HfSiO(100) surface (P4/nmm), 8.2 Å film / MACE-MPA-0 (machine-learned potential) / surface energy per unit area: 1.20 J/m²
cobalt (Co) (Fm$\bar{3}$m), (111) surface, 16.2 Å film / PET-OMat-S (machine-learned potential) / surface energy per unit area: 2.06 J/m² [measured: Co (Fm-3m): mean surface energy 1.95 J/m² (solid-vapour, near melting point)]